Calculated properties

Calculations on the point defect Taᵢ in diamond cubic silicon (charge state 0, total spin 1/2, approximate point group C3v) with PBEsol on HSE06 geometries (remark: sensitive to the k-mesh) yield a total silicon spin population of 0.81 electrons and a total tantalum spin population of 0.19 electrons.